Computed values

At the r2SCAN+U level, Cs2VF4 in I4/mmm (at 300 K) shows a median speed (heat carriers along the best direction) of 1.7 km/s and a median lifetime (heat carriers along the best direction) of 10 ps.